Calculated properties

hydroxylated monoclinic ZrO2(-111), with 4.5 bridging OH per nm², carrying the product of Ru(acac)2(CO)2 → Ru(acac)(CO)2* + acac*, reaction Ru(acac)(CO)2* + H2 → RuH(CO)2* + Hacac, 10 Pa gas pressure, 1.33 nm² cell / transition-state theory on rev-vdW-DF2//r2SCAN+rVV10 (remark: not checked against measurements; a higher saddle may lie on the way; the precursor's own reaction is doubtful) / Arrhenius activation energy of the reaction from the adsorbed state (250 °C) 1.33 eV / log10 of the rate constant of the reaction from the adsorbed state in s⁻¹ (250 °C) -2.5 / log10 of the reverse rate constant in s⁻¹ (250 °C) 12.8 / log10 of the reaction probability per collision (250 °C) -15.2
amorphous HfO2 with 6.7 OH per 100 Å² of surface, reaction O-H* + Y(MeCp)3 → O-Y(MeCp)2* + MeCpH (Y(MeCp)3 = tris(methylcyclopentadienyl)yttrium) at a full inhibitor layer of (dimethylamino)trimethylsilane (bound by SiMe3(NMe2) + H* → SiC3H9* + C2H7N; 2.5 per nm²), less one molecule per cell,, 10 Pa gas pressure, 1.19 nm² cell / transition-state theory on rev-vdW-DF2//r2SCAN+rVV10 (remark: not checked against measurements; one patch of a glass that a learned potential made; with estimated vibrations) / Arrhenius activation energy of the reaction from the adsorbed state (250 °C) 1.15 eV / log10 of the rate constant of the reaction from the adsorbed state in s⁻¹ (250 °C) -0.4 / log10 of the reverse rate constant in s⁻¹ (250 °C) 7.5 / log10 of the reaction probability per collision (250 °C) -11.3
clean TiN(100), reaction [C6H5N]H* + MoO2(acac)2 → [C6H5N]MoO2(acac)* + Hacac (MoO2(acac)2 = bis(acetylacetonato)dioxomolybdenum) at a full inhibitor layer of aniline (bound by aniline → C6H6N* + ½ H2; 4.5 per nm²), less one molecule per cell,, 10 Pa gas pressure, 1.78 nm² cell / transition-state theory on r2SCAN+rVV10 (remark: not checked against measurements; from a constrained structure, not a true saddle; its electronic state is in doubt; the top may be a constrained point on the way into the layer; with estimated vibrations) / Arrhenius activation energy of the reaction from the adsorbed state (250 °C) 0.46 eV / log10 of the prefactor of the reaction from the adsorbed state in s⁻¹ (250 °C) 12.1 / log10 of the rate constant of the reaction from the adsorbed state in s⁻¹ (250 °C) 7.7 / log10 of the reverse rate constant in s⁻¹ (250 °C) 9.2 / log10 of the reaction probability per collision (250 °C) -3.2
methylated amorphous SiO2 (a model of SiOCH), with 2.8 Si-CH3 and 1.4 OH per nm², carrying the product of O-H* + MoCp2H2 → O-MoH2(C5H5)* + CpH, reaction MoH2(C5H5)* + H2 → MoH3* + CpH, 10 Pa gas pressure, 1.45 nm² cell / transition-state theory on ωB97M-V//r2SCAN+rVV10 (remark: not checked against measurements; a higher saddle may lie on the way; an unconfirmed saddle; one patch of a glass that a learned potential made; the slab may have a lower form) / Arrhenius activation energy of the reaction from the adsorbed state (250 °C) 0.99 eV / log10 of the rate constant of the reaction from the adsorbed state in s⁻¹ (250 °C) 3.0 / log10 of the reaction probability per collision (250 °C) -26.4
wurtzite CoO(0001) with 5.7 bridging OH per nm² (a model of cobalt's native oxide), carrying the product of O-H* + Mo(NMe2)4 → O-Mo(NMe2)3* + HNMe2, reaction Mo(NMe2)3* + H2 → MoH(NMe2)2* + HNMe2, 10 Pa gas pressure, 1.40 nm² cell / transition-state theory on rev-vdW-DF2//r2SCAN+rVV10 (remark: not checked against measurements; a higher saddle may lie on the way; the precursor's own reaction is doubtful; the reference surface relaxed to a lower form; this method nearly closes the oxide's gap) / Arrhenius activation energy of the reaction from the adsorbed state (250 °C) 0.54 eV / log10 of the rate constant of the reaction from the adsorbed state in s⁻¹ (250 °C) 6.0 / log10 of the reaction probability per collision (250 °C) -7.4
AlN(0001) with 75% of the surface Al atoms bearing NH2 and 25% bearing NH3, reaction N-H* + Si(nPr)(OMe)3 → N-Si(nPr)(OMe)2* + MeOH (Si(nPr)(OMe)3 = trimethoxy(propyl)silane), 10 Pa gas pressure, 1.00 nm² cell / transition-state theory on ωB97M-V//r2SCAN+rVV10 (remark: r2SCAN+rVV10 missed its lab check on sticking probabilities; a higher saddle may lie on the way; an unconfirmed saddle; from a constrained structure, not a true saddle; the polar slab has an unscreened field) / Arrhenius activation energy of the reaction from the adsorbed state (250 °C) 2.10 eV / log10 of the rate constant of the reaction from the adsorbed state in s⁻¹ (250 °C) -11.3 / log10 of the reverse rate constant in s⁻¹ (250 °C) 1.1 / log10 of the reaction probability per collision (250 °C) -21.8
GaN(0001) with 75% of the surface Ga atoms bearing OH and 25% bearing H2O, reaction O-H* + Ru(tmm)(CO)3 → O-Ru(CO)3(tmm·H)* (Ru(tmm)(CO)3 = tricarbonyl(trimethylenemethane)ruthenium), 10 Pa gas pressure, 1.05 nm² cell / transition-state theory on HSE06-D3(BJ)//r2SCAN+rVV10 (remark: r2SCAN+rVV10 missed its lab check on sticking probabilities; other bonds change too; the polar slab has an unscreened field; the slab has a lower form; with estimated vibrations) / Arrhenius activation energy of the reaction from the adsorbed state (250 °C) 1.26 eV / log10 of the rate constant of the reaction from the adsorbed state in s⁻¹ (250 °C) -0.1 / log10 of the forward rate per site in s⁻¹, ignoring the reverse reaction (250 °C) -8.9
clean NiSi(010) (Pnma setting, b the shortest axis), reaction MoO2Cl2 → MoOCl2* + O* at a full inhibitor layer of aniline (bound by aniline → C6H6N* + H*; 2.7 per nm²), 10 Pa gas pressure, 1.13 nm² cell / transition-state theory on optB88-vdW//r2SCAN+rVV10 (remark: not checked against measurements; the slab has a lower form; with estimated vibrations) / Arrhenius activation energy of the reaction from the adsorbed state (400 °C) 1.12 eV / log10 of the rate constant of the reaction from the adsorbed state in s⁻¹ (400 °C) 4.8 / log10 of the reverse rate constant in s⁻¹ (400 °C) 10.6 / log10 of the forward rate per site in s⁻¹, ignoring the reverse reaction (400 °C) 4.1
clean W(110), reaction Hf(MeCp)2Me2 → C14H19Hf* + H* (by C-H scission; Hf(MeCp)2Me2 = dimethylbis(methylcyclopentadienyl)hafnium) at a full inhibitor layer of bis(dimethylamino)dimethylsilane (bound by SiMe2(NMe2)2 → SiC4H12N* + C2H6N*; 1.3 per nm²), less one molecule per cell,, 10 Pa gas pressure, 1.48 nm² cell / transition-state theory on r2SCAN+rVV10 (remark: not checked against measurements; a higher saddle may lie on the way; with estimated vibrations) / Arrhenius activation energy of the reaction from the adsorbed state (250 °C) 0.22 eV / log10 of the prefactor of the reaction from the adsorbed state in s⁻¹ (250 °C) 13.1 / log10 of the rate constant of the reaction from the adsorbed state in s⁻¹ (250 °C) 11.0 / log10 of the reverse rate constant in s⁻¹ (250 °C) 2.8 / log10 of the reaction probability per collision (250 °C) 0.0
clean Cu(111), reaction HfCp(NMe2)3 → C11H22HfN3* + H* (by C-H scission; HfCp(NMe2)3 = (cyclopentadienyl)tris(dimethylamido)hafnium) at a full inhibitor layer of butanoic acid (bound by nPrCOOH → C4H7O2* + ½ H2; 6.1 per nm²), 10 Pa gas pressure, 1.48 nm² cell / transition-state theory on optB88-vdW//r2SCAN+rVV10 (remark: not checked against measurements; a surface atom is drawn up, over an unknown barrier; from a constrained structure, not a true saddle; the inhibitors move aside, over an unknown barrier; with estimated vibrations) / Arrhenius activation energy of the reaction from the adsorbed state (250 °C) 3.27 eV / log10 of the rate constant of the reaction from the adsorbed state in s⁻¹ (250 °C) -18.7 / log10 of the reaction probability per collision (250 °C) -31.7
H/Ru(0001) (θ = 1 ML, fcc hollows), reaction Ru(tmm)(CO)3 → C7H5O3Ru* + H* (by C-H scission; Ru(tmm)(CO)3 = tricarbonyl(trimethylenemethane)ruthenium), 10 Pa gas pressure, 1.01 nm² cell / transition-state theory on optB88-vdW//r2SCAN+rVV10 (remark: r2SCAN+rVV10 missed its lab check on sticking probabilities; another reaction may be faster; with estimated vibrations) / Arrhenius activation energy of the reaction from the adsorbed state (250 °C) 2.02 eV / log10 of the rate constant of the reaction from the adsorbed state in s⁻¹ (250 °C) -7.5 / log10 of the reverse rate constant in s⁻¹ (250 °C) 10.5 / log10 of the reaction probability per collision (250 °C) -19.8
a-Si3N4 (F: 4.3 nm⁻², NH: 4.3 nm⁻²), reaction Ru(PhEt)(Et-chd) → Ru(PhEt)* + Et-chd (Ru(PhEt)(Et-chd) = (1-ethyl-1,4-cyclohexadiene)(ethylbenzene)ruthenium), 10 Pa gas pressure, 1.16 nm² cell / transition-state theory on rev-vdW-DF2//r2SCAN+rVV10 (remark: this method missed its lab check on sticking probabilities; a higher saddle may lie on the way; a lower path may exist; an approximate top, which may be no true saddle; crowded by its periodic images; its edge-sharing tetrahedra may be unusually reactive; one patch of a glass that a learned potential made; the slab has a lower form) / Arrhenius activation energy of the reaction from the adsorbed state (250 °C) 2.01 eV / log10 of the rate constant of the reaction from the adsorbed state in s⁻¹ (250 °C) -5.5
amorphous Si2N2O with 1.7 NH2, 3.4 OH and 3.4 NH per nm², reaction O-H* + Hf(NMe2)4 → O-Hf(NMe2)3* + HNMe2 (Hf(NMe2)4 = tetrakis(dimethylamido)hafnium) at a full inhibitor layer of (dimethylamino)trimethylsilane (bound by SiMe3(NMe2) + H* → SiC3H9* + C2H7N; 2.5 per nm²), less one molecule per cell,, 1.18 nm² cell, gas at 10 Pa / transition-state theory on HSE06-D3(BJ)//r2SCAN+rVV10 (remark: not checked against measurements; its edge-sharing tetrahedra may be unusually reactive; one patch of a glass that a learned potential made; the slab has a lower form; with estimated vibrations) / Arrhenius activation energy of the reaction from the adsorbed state (250 °C) 0.60 eV / log10 of the rate constant of the reaction from the adsorbed state in s⁻¹ (250 °C) 2.7 / log10 of the reverse rate constant in s⁻¹ (250 °C) 6.5 / log10 of the reaction probability per collision (250 °C) -8.6
adsorbate-free (111) surface of CoSi2 whose outermost trilayer is Si-Co-Si, reaction Hf(NMe2)4 → C8H23HfN4* + H* (by C-H scission; Hf(NMe2)4 = tetrakis(dimethylamido)hafnium) at a full inhibitor layer of butanethiol (bound by BuSH → C4H9S* + H*; 3.6 per nm²), less one molecule per cell,, 10 Pa gas pressure, 1.10 nm² cell / transition-state theory on rev-vdW-DF2//r2SCAN+rVV10 (remark: not checked against measurements; with estimated vibrations) / Arrhenius activation energy of the reaction from the adsorbed state (250 °C) 1.37 eV / log10 of the rate constant of the reaction from the adsorbed state in s⁻¹ (250 °C) -6.8 / log10 of the reaction probability per collision (250 °C) -17.4
amorphous MoO3 with 4.1 OH per nm² (a model of molybdenum's native oxide), carrying the product of O-H* + Ru(acac)3 → O-Ru(acac)2* + Hacac, reaction Ru(acac)2* + H2 → RuH(acac)* + Hacac, 10 Pa gas pressure, 1.46 nm² cell / transition-state theory on HSE06-D3(BJ)//r2SCAN+rVV10 (remark: not checked against measurements; one patch of a glass that a learned potential made; the precursor's own reaction is doubtful) / Arrhenius activation energy of the reaction from the adsorbed state (250 °C) 1.50 eV / log10 of the rate constant of the reaction from the adsorbed state in s⁻¹ (250 °C) -4.4 / log10 of the reverse rate constant in s⁻¹ (250 °C) -0.2 / Arrhenius activation energy of desorption of the gaseous product (250 °C) 1.77 eV / log10 of the rate constant of desorption of the gaseous product in s⁻¹ (250 °C) 1.6 / log10 of the reaction probability per collision (250 °C) -16.7
Cu2O(100) with 5.6 bridging OH/nm² (model of native copper oxide), reaction Ru(cymene)(chd) → C16H21Ru* + H* (by C-H scission, and then H2O leaves to the gas, taking the surface's OH with it; Ru(cymene)(chd) = (1,3-cyclohexadiene)(p-cymene)ruthenium), 10 Pa gas pressure, 1.43 nm² cell / transition-state theory on optB88-vdW//r2SCAN+rVV10 (remark: r2SCAN+rVV10 missed its lab check on sticking probabilities; a lower path may exist; crowded by its periodic images) / Arrhenius activation energy of the reaction from the adsorbed state (250 °C) 1.46 eV / log10 of the rate constant of the reaction from the adsorbed state in s⁻¹ (250 °C) -1.6